Computed values

DFT-r2SCAN run on NaInF4 (space group P1, No. 1) finished: ρ_calc = 5.31 g cm⁻³, atomization energy per atom = 4.03 eV atom⁻¹
r2SCAN+rVV10 run on Au3TaS4 (space group R3, No. 146) finished: ρ_calc = 8.20 g cm⁻³, signed distance to the hull of all other phases (positive above) = 140 meV per atom, atomization energy per atom = 4.37 eV atom⁻¹
DFT-r2SCAN run on lanthanum sulfate (space group C222, No. 21) finished: ρ_calc = 3.31 g cm⁻³, signed distance to the hull of all other phases (positive above) = 58 meV per atom, atomization energy per atom = 5.27 eV atom⁻¹; vs measured: La2(SO4)3 (C2/c): density 3.6 g/cm³ (given as specific gravity)
DFT-r2SCAN run on NaMnBi (space group P4/nmm) finished: ρ_calc = 6.05 g cm⁻³, signed distance to the hull of all other phases (positive above) = -98 meV per atom, atomization energy per atom = 2.55 eV atom⁻¹
DFT-r2SCAN run on V4W3 (space group I4/mmm) finished: ρ_calc = 12.49 g cm⁻³, atomization energy per atom = 6.14 eV atom⁻¹, D(E_F) = 1.03 per eV per atom
DFT-PBE run on La3S4 (space group I-43d, No. 220), spin polarization neglected finished: ρ_calc = 5.41 g cm⁻³, atomization energy per atom = 5.74 eV atom⁻¹, D(E_F) = 0.98 per eV per atom; vs measured: La3S4 (I-43d): density 5.44 g/cm³ (x-ray), cohesive energy 971.2 kcal/mol
DFT-r2SCAN run on Yb7Au3 (space group P63mc) finished: ρ_calc = 10.53 g cm⁻³, signed distance to the hull of all other phases (positive above) = -1 meV per atom, atomization energy per atom = 3.10 eV atom⁻¹, D(E_F) = 0.84 per eV per atom
DFT-r2SCAN run on CsCr3S3 (space group P63/m) finished: ρ_calc = 3.87 g cm⁻³, signed distance to the hull of all other phases (positive above) = -26 meV per atom, atomization energy per atom = 3.87 eV atom⁻¹
DFT-r2SCAN run on Heusler LuCu2In (space group Fm-3m, No. 225) finished: ρ_calc = 10.12 g cm⁻³, signed distance to the hull of all other phases (positive above) = 39 meV per atom, atomization energy per atom = 3.98 eV atom⁻¹, D(E_F) = 0.33 per eV per atom
DFT-PBE run on Er3O4Br (space group Cmcm) finished: ρ_calc = 7.88 g cm⁻³
DFT-r2SCAN run on Co5F14 (space group C2, No. 5) finished: ρ_calc = 3.56 g cm⁻³, signed distance to the hull of all other phases (positive above) = 30 meV per atom, atomization energy per atom = 4.03 eV atom⁻¹
DFT-r2SCAN run on Cs2Cu3S4 (space group Fmmm, No. 69) finished: ρ_calc = 4.11 g cm⁻³, signed distance to the hull of all other phases (positive above) = 91 meV per atom, atomization energy per atom = 3.40 eV atom⁻¹, D(E_F) = 0.13 per eV per atom
DFT-PBE run on Cu4TiS4 (space group R3m) finished: ρ_calc = 4.31 g cm⁻³, signed distance to the hull of all other phases (positive above) = -54 meV per atom, atomization energy per atom = 4.13 eV atom⁻¹
r2SCAN+U run on CoCrO(PO4) (space group P4_122, No. 91) finished: ρ_calc = 4.24 g cm⁻³, signed distance to the hull of all other phases (positive above) = 19 meV per atom
DFT-r2SCAN run on CuCrF5 (space group C2/c, No. 15) finished: ρ_calc = 4.15 g cm⁻³, signed distance to the hull of all other phases (positive above) = 23 meV per atom, atomization energy per atom = 4.22 eV atom⁻¹
r2SCAN+D4 run on (SBr2Cl)(SO3Br) (space group P-1) finished: ρ_calc = 2.76 g cm⁻³, signed distance to the hull of all other phases (positive above) = 51 meV per atom
DFT-r2SCAN run on Sm3Lu3MoTe2 (space group P-62m, No. 189) finished: ρ_calc = 8.81 g cm⁻³, signed distance to the hull of all other phases (positive above) = 30 meV per atom, D(E_F) = 0.74 per eV per atom
DFT-r2SCAN run on gadolinium chloride (space group P6_3/m, No. 176) finished: ρ_calc = 4.46 g cm⁻³, atomization energy per atom = 4.58 eV atom⁻¹; vs measured: density 4.52 g/cm³ (hexagonal, 273 K)
DFT-r2SCAN run on SrIrP (space group P2_13, No. 198) finished: ρ_calc = 8.09 g cm⁻³, signed distance to the hull of all other phases (positive above) = -147 meV per atom, atomization energy per atom = 5.23 eV atom⁻¹, D(E_F) = 0.21 per eV per atom
DFT-r2SCAN run on ZrGeP (space group P4/nmm, No. 129) finished: ρ_calc = 6.00 g cm⁻³, atomization energy per atom = 5.17 eV atom⁻¹, D(E_F) = 0.30 per eV per atom
r2SCAN+rVV10 run on P4N4Br8 (space group I-4, No. 82) finished: ρ_calc = 3.35 g cm⁻³, signed distance to the hull of all other phases (positive above) = 15 meV per atom, atomization energy per atom = 3.22 eV atom⁻¹; vs measured: P4N4Br8 (Pnma): density 3.182 g/cm³ (single crystal, X-ray)
DFT-r2SCAN run on MnIr2 (space group P4/mmm, No. 123) finished: ρ_calc = 17.60 g cm⁻³, signed distance to the hull of all other phases (positive above) = 22 meV per atom, atomization energy per atom = 6.13 eV atom⁻¹, D(E_F) = 0.66 per eV per atom
r2SCAN+rVV10 run on Au3O2(CO3) (space group C2/m) finished: ρ_calc = 8.83 g cm⁻³, signed distance to the hull of all other phases (positive above) = 68 meV per atom, atomization energy per atom = 4.20 eV atom⁻¹
DFT-r2SCAN run on silver phosphate (space group Pmn2_1, No. 31) finished: ρ_calc = 6.18 g cm⁻³, atomization energy per atom = 4.13 eV atom⁻¹; vs measured: Ag3PO4 (cubic, P-43n): density 6.37 g/cm³ (298 K)
r2SCAN+rVV10 run on RbNaS (space group P6_3/mmc, No. 194) finished: ρ_calc = 2.78 g cm⁻³, atomization energy per atom = 2.91 eV atom⁻¹
DFT-r2SCAN run on KRhF6 (space group R-3, No. 148) finished: ρ_calc = 3.71 g cm⁻³, signed distance to the hull of all other phases (positive above) = -61 meV per atom, atomization energy per atom = 3.51 eV atom⁻¹
DFT-r2SCAN run on Li5AsSe (space group P4/mmm, No. 123) finished: ρ_calc = 2.81 g cm⁻³, signed distance to the hull of all other phases (positive above) = 46 meV per atom, atomization energy per atom = 2.93 eV atom⁻¹
DFT-r2SCAN run on Ba2CrS3 (space group P4/nmm, No. 129) finished: ρ_calc = 4.26 g cm⁻³, signed distance to the hull of all other phases (positive above) = 9 meV per atom, atomization energy per atom = 4.65 eV atom⁻¹, D(E_F) = 0.06 per eV per atom
DFT-r2SCAN run on Co2HfSi (space group Fm-3m) finished: ρ_calc = 10.39 g cm⁻³, signed distance to the hull of all other phases (positive above) = 70 meV per atom, atomization energy per atom = 5.69 eV atom⁻¹, D(E_F) = 0.17 per eV per atom
r2SCAN+U run on BaCrF4 (space group Cmc2_1, No. 36) finished: ρ_calc = 4.80 g cm⁻³
r2SCAN+D4 run on copper(II) chloride (space group C2/c, No. 15) finished: ρ_calc = 3.62 g cm⁻³; vs measured: CuCl2 (phase not stated): density 3.4 g/cm³ (monoclinic crystals)
DFT-r2SCAN run on alpha-tantalum hemicarbide finished: ρ_calc = 14.99 g cm⁻³, signed distance to the hull of all other phases (positive above) = -126 meV per atom, atomization energy per atom = 8.54 eV atom⁻¹, D(E_F) = 0.21 per eV per atom; vs measured: density 15.1 g/cm³ (298 K); Ta2C (hexagonal): cohesive energy 8.58 eV per atom (atomization energy from thermochemical data at 298 K)